DFT results

Q: What does r²SCAN give for a Mn dopant on a Si site in 3C-carborundum (F-43m) (neutral charge state, spin magnetic moment 3 μB) (remark: rough, as its electronic state depends on the k-points)?
A: The displacement of Mn from the lattice site is 0.02 Å.